Calculated properties

1. Zr2Ta [C2/m]: DFT (r2SCAN) elastic tensor component C$_{11}$ 146 GPa, elastic tensor component C$_{12}$ 72.3 GPa, elastic tensor component C$_{13}$ 75.0 GPa, elastic tensor component C$_{22}$ 160 GPa, elastic tensor component C$_{23}$ 92.8 GPa, elastic tensor component C$_{33}$ 170 GPa